We ran HSE06-D3(BJ)//r²SCAN+rVV10 on the reaction InCl(g) → InCl* (adsorption of a growth species) on clean GaAs(001)-c(4×4)α surface (lateral cell area of 1.28 nm²) (remark: not checked against measurements; includes a rearrangement of the surface) and found that its adsorption energy (negative values indicate binding) is -1.87 eV.
When atomic B on the Al/Co-terminated CoAl(110) surface (1.5 B atoms/nm², most stable site) is calculated with BEEF-vdW on rescaled rev-vdW-DF2 geometries (remark: the same calculation in rev-vdW-DF2 missed its lab check on pure metals), the Ead of B with μ_B = E(BH3) − (3/2) E(H2) (gas-phase molecules, negative if exothermic) is -0.68 eV.
When atomic F on the Ru(10-11) surface (1.5 F atoms/nm², most stable site) is calculated with BEEF-vdW on rescaled rev-vdW-DF2 geometries (remark: the same calculation in rev-vdW-DF2 missed its lab check on pure metals), the ΔE_ads(F) referenced to HF(g) − ½ H2(g), exothermic negative is -0.53 eV.
We ran rev-vdW-DF2//r²SCAN+rVV10 on the reaction InCH3(g) → InCH3* (adsorption of a growth species) on clean GaSb (110) facet (lateral cell area of 1.58 nm²) (remark: not checked against measurements) and found that its adsorption energy (negative values indicate binding) is -1.57 eV.
We ran HSE06-D3(BJ) on r²SCAN+rVV10 geometries on one Kr atom on free-standing monolayer h-BN with a 16-atom hole (four rings, fused as in pyrene) whose 10 rim atoms each carry one H (faces of the relaxed defect differ, and one is labelled the upper face) (remark: r2SCAN+rVV10 missed its lab check on the few such cases measured) and found that its adsorption energy (in its physisorption well on the way in from above, negative if bound) is -0.159 eV.
We ran rev-vdW-DF2 on atomic chlorine adsorbed on the Co–Si-terminated (100) surface of CoSi (most favorable site, 1.3 Cl atoms nm⁻²) (remark: this method missed its lab check on pure metals; the clean slab may be magnetic) and found that its ΔE_ads(Cl) referenced to HCl(g) − ½ H2(g), exothermic negative is -1.20 eV.
We ran r²SCAN+rVV10 on one O2 molecule on free-standing graphene with a divacancy (remark: r2SCAN+rVV10 missed its lab check on the few such cases measured; the molecule can also react with the sheet) and found that its ΔE_ads in the physisorption well (negative when bound) is -0.136 eV.
We ran RPBE on rescaled rev-vdW-DF2 geometries on atomic nitrogen adsorbed on the Al–Ru-terminated (110) surface of RuAl (most favorable site, 1.3 N atoms nm⁻²) (remark: the same calculation in rev-vdW-DF2 missed its lab check on pure metals) and found that its Ead of N with μ_N = E(NH3) − (3/2) E(H2) (gas-phase molecules, negative if exothermic) is 0.27 eV.
We ran RPBE-D3(0) on r²SCAN+rVV10 geometries on one Xe atom on free-standing monolayer h-BN with a triangular 16-atom hole (ten B and six N) whose 12 rim atoms are replaced by O (faces of the relaxed defect differ, and one is labelled the upper face) (remark: r2SCAN+rVV10 missed its lab check on the few such cases measured) and found that its signed depth of the upper-side physisorption well (negative if bound) is -0.153 eV.
We ran rev-vdW-DF2 on an adsorbed H atom on NiAl(100) with Al termination (most favorable site, 1.5 H atoms nm⁻²) (remark: this method missed its lab check on pure metals; the clean slab may be magnetic) and found that its hydrogen adsorption energy E_ads referenced to gas-phase 1/2 H2 (negative values are exothermic) is -0.52 eV.
When one H2 molecule on free-standing monolayer 1H-MoSe2 with a vacancy of one Mo and three of its Se neighbours (cut from the upper face) is calculated with rev-vdW-DF2 on r²SCAN+rVV10 geometries (remark: r2SCAN+rVV10 missed its lab check on the few such cases measured; the defect has reconstructed, with an atom moved to another site; the molecule can also react with the sheet), the signed depth of the upper-side physisorption well (negative if bound) is -0.067 eV.
When the reaction Sb2(g) → Sb2* (adsorption of a growth species) on clean InP(001)-(2×4), heterodimer-terminated (lateral cell size 2.77 nm²) is calculated with HSE06-D3(BJ)//r²SCAN+rVV10 (remark: not checked against measurements; a bond of the slab itself opens), the adsorption energy, negative when bound is -3.97 eV.